Computed values

According to r2SCAN + transition-state theory with a kT/h prefactor, V_O near the a-Al₂O₃/a-InGaZnO₄ interface (6.4 Å into the amorphous InGaZnO4 from interface 1, total charge 0, reaction: the O vacancy + H2 → 2 H on its cations) (remark: one path at one site in one model; an end point may not be fully relaxed; more than one step, with one saddle converged; not checked against measurements) has a lg(kf/s⁻¹), ZPE-corrected, at 125 °C of -4.8 and a lg(kf/s⁻¹), ZPE-corrected, at 400 °C of 2.7.

At the HISS + transition-state theory with a kT/h prefactor level, an N vacancy close to the Si₃N₄/GaN interface for the two polar orientations of GaN (3.3 Å into the GaN from interface 2, the N face, (000-1), of GaN against Si3N4, total charge +2, reaction: H in the N vacancy → the vacancy + H on a nearby anion) (remark: one path at one site in one model; a higher saddle may be missing; not checked against measurements) shows a lg(kf/s⁻¹), ZPE-corrected, at 125 °C of -11.7, a lg(kf/s⁻¹), ZPE-corrected, at 400 °C of -1.4, a zero-point-corrected log10 of the reverse reaction rate in s⁻¹ at 125 °C of -15.9 and a zero-point-corrected log10 of the reverse reaction rate in s⁻¹ at 400 °C of -3.9.

According to HISS + transition-state theory with a kT/h prefactor, an O vacancy near the interface of amorphous Al2O3 on amorphous InGa3Zn2O8 (1.1 Å into the amorphous InGa3Zn2O8 from interface 1, total charge +1, reaction: H in the O vacancy → the vacancy + H on a nearby anion) (remark: one path at one site in one model; not checked against measurements) has a lg(kf/s⁻¹), ZPE-corrected, at 125 °C of -5.5, a lg(kf/s⁻¹), ZPE-corrected, at 400 °C of 2.3, a zero-point-corrected log10 of the reverse reaction rate in s⁻¹ at 125 °C of 5.4 and a zero-point-corrected log10 of the reverse reaction rate in s⁻¹ at 400 °C of 8.7.

According to r2SCAN + transition-state theory with a kT/h prefactor, a Si dangling bond (backed by two Si and one O) near the interface of HfO2/SiO2 on Si(001) (0.6 Å into the Si from interface 1, the upper (001) face of Si against SiO2, total charge +1, reaction: Si-H + H in a bond of the channel → bare Si + H2) (remark: one path at one site in one model; the reactants have a lower arrangement; the same calculation in HSE06 missed its lab check) has a lg(kf/s⁻¹), ZPE-corrected, at 125 °C of 2.9 and a lg(kf/s⁻¹), ZPE-corrected, at 400 °C of 7.2.

According to RPBE + transition-state theory with a kT/h prefactor, a Ge dangling bond (backed by three Ge) near the interface of GeO2 on Ge(001) (0.9 Å into the Ge from interface 1, total charge 0, reaction: Ge-H + H2O → Ge-OH + H2) (remark: one path at one site in one model; not checked against measurements) has a lg(kf/s⁻¹), ZPE-corrected, at 125 °C of -7.4 and a lg(kf/s⁻¹), ZPE-corrected, at 400 °C of 1.2.

At the r2SCAN + transition-state theory with a kT/h prefactor level, a near-interface Si dangling bond with three Si back-bonds at Al₂O₃/Si(001) (0.5 Å into the Si from interface 2, the lower (001) face of Si against Al2O3, total charge +1, reaction: Si-H + H in a bond of the channel → bare Si + H2) (remark: one path at one site in one model; the same calculation in HSE06 missed its lab check) shows a lg(kf/s⁻¹), ZPE-corrected, at 125 °C of 3.3, a lg(kf/s⁻¹), ZPE-corrected, at 400 °C of 7.5, a zero-point-corrected log10 of the reverse reaction rate in s⁻¹ at 125 °C of 6.5 and a zero-point-corrected log10 of the reverse reaction rate in s⁻¹ at 400 °C of 9.4.

At the RPBE + transition-state theory with a kT/h prefactor level, a Si dangling bond (backed by three Si, a centre of the Pb family) near the interface of model 4 of the SiO₂/Si(001) interface (1.3 Å into the Si from interface 1, total charge 0, reaction: Si• + H2 → Si-H + H) (remark: one path at one site in one model; the released atom ends up bonded, not free; the same calculation in HSE06 missed its lab check) shows a lg(kf/s⁻¹), ZPE-corrected, at 125 °C of 8.9, a lg(kf/s⁻¹), ZPE-corrected, at 400 °C of 10.8, a zero-point-corrected log10 of the reverse reaction rate in s⁻¹ at 125 °C of 9.7 and a zero-point-corrected log10 of the reverse reaction rate in s⁻¹ at 400 °C of 11.2.

According to LC-ωPBE + transition-state theory with a kT/h prefactor, Ge dangling bond with two Ge and one O back bonds near the Ge(001)/Al₂O₃ interface (0.9 Å into the Ge from interface 1, the upper (001) face of Ge against Al2O3, total charge 0, reaction: Ge• + H2 → Ge-H + H) (remark: one path at one site in one model; the released atom ends up bonded, not free; not checked against measurements) has a lg(kf/s⁻¹), ZPE-corrected, at 125 °C of 0.4 and a lg(kf/s⁻¹), ZPE-corrected, at 400 °C of 5.7.

According to HISS + transition-state theory with a kT/h prefactor, V_O near the a-Y₂O₃/a-SiO₂ interface (0.7 Å into the amorphous Y2O3 from interface 1, total charge +1, reaction: H in the O vacancy → the vacancy + H on a nearby anion) (remark: one path at one site in one model; not checked against measurements) has a lg(kf/s⁻¹), ZPE-corrected, at 125 °C of -23.7 and a lg(kf/s⁻¹), ZPE-corrected, at 400 °C of -8.5.

According to r2SCAN + transition-state theory with a kT/h prefactor, an N dangling bond (backed by two Si) near the interface of Si₃N₄ on Si(001) (0.1 Å into the amorphous Si3N4 from interface 1, total charge 0, reaction: N• + H2 → N-H + H) (remark: one path at one site in one model; the released atom ends up bonded, not free; a carrier stays in the bands, so the reacting atoms have another charge; not checked against measurements) has a lg(kf/s⁻¹), ZPE-corrected, at 125 °C of 6.4, a lg(kf/s⁻¹), ZPE-corrected, at 400 °C of 9.3, a zero-point-corrected log10 of the reverse reaction rate in s⁻¹ at 125 °C of -1.6 and a zero-point-corrected log10 of the reverse reaction rate in s⁻¹ at 400 °C of 4.6.

At the RPBE + transition-state theory with a kT/h prefactor level, a Si dangling bond bonded to two C atoms and one N atom near the interface between nitrided SiO₂ and 4H-SiC(112̄0) (0.6 Å into the 4H-SiC from interface 1, total charge 0, reaction: Si-H + HF → Si-F + H2) (remark: one path at one site in one model; not checked against measurements) shows a lg(kf/s⁻¹), ZPE-corrected, at 125 °C of 0.5 and a lg(kf/s⁻¹), ZPE-corrected, at 400 °C of 5.8.

According to r2SCAN+rVV10 + transition-state theory with a kT/h prefactor, an N dangling bond (backed by two Si) near the interface of nitrided SiO2 on Si0.75Ge0.25(110) strained to Si (0.3 Å into the amorphous SiO2 from interface 2, total charge 0, reaction: N• + H2 → N-H + H) (remark: one path at one site in one model; the released atom ends up bonded, not free; the reactants have a lower arrangement; not checked against measurements) has a lg(kf/s⁻¹), ZPE-corrected, at 125 °C of 6.4 and a lg(kf/s⁻¹), ZPE-corrected, at 400 °C of 9.3.

At the HSE06 + transition-state theory with a kT/h prefactor level, a Ge dangling bond (backed by two Si and one Ge) near the interface of SiO2 on relaxed Si0.5Ge0.5(001) (1.4 Å into the Si0.5Ge0.5 from interface 1, total charge 0, reaction: Ge-H → bare Ge + H in a nearby bond) (remark: one path at one site in one model; this method missed its lab check) shows a lg(kf/s⁻¹), ZPE-corrected, at 125 °C of -14.2, a lg(kf/s⁻¹), ZPE-corrected, at 400 °C of -2.9, a zero-point-corrected log10 of the reverse reaction rate in s⁻¹ at 125 °C of 6.4 and a zero-point-corrected log10 of the reverse reaction rate in s⁻¹ at 400 °C of 9.3.

According to HISS + transition-state theory with a kT/h prefactor, V_O near the a-SiO₂/a-InGaZnO₄ interface (1.3 Å into the amorphous InGaZnO4 from interface 1, total charge +2, reaction: H in the O vacancy + H on a nearby anion → the vacancy + H2) (remark: one path at one site in one model; not checked against measurements) has a lg(kf/s⁻¹), ZPE-corrected, at 125 °C of 5.6, a lg(kf/s⁻¹), ZPE-corrected, at 400 °C of 8.8, a zero-point-corrected log10 of the reverse reaction rate in s⁻¹ at 125 °C of 10.9 and a zero-point-corrected log10 of the reverse reaction rate in s⁻¹ at 400 °C of 11.9.

According to HISS + transition-state theory with a kT/h prefactor, an O vacancy near the interface of amorphous Al₂O₃ on bixbyite In₂O₃(001) (4.8 Å into the bixbyite In2O3 from interface 2, total charge +1, reaction: H in the O vacancy → the vacancy + H on a nearby anion) (remark: one path at one site in one model; not checked against measurements) has a lg(kf/s⁻¹), ZPE-corrected, at 125 °C of -7.6, a lg(kf/s⁻¹), ZPE-corrected, at 400 °C of 1.0, a zero-point-corrected log10 of the reverse reaction rate in s⁻¹ at 125 °C of 2.0 and a zero-point-corrected log10 of the reverse reaction rate in s⁻¹ at 400 °C of 6.7.

According to HSE06 + transition-state theory with a kT/h prefactor, V_O near the interface of Al₂O₃ with cation-terminated In₀.₅Ga₀.₅As(001) (2.0 Å into the amorphous Al2O3 from interface 1, the upper cation-terminated (001) face of In0.5Ga0.5As against Al2O3, total charge +1, reaction: H in the O vacancy → the vacancy + H on a nearby anion) (remark: one path at one site in one model; the reactants have a lower arrangement; not checked against measurements) has a lg(kf/s⁻¹), ZPE-corrected, at 125 °C of 5.5 and a lg(kf/s⁻¹), ZPE-corrected, at 400 °C of 8.7.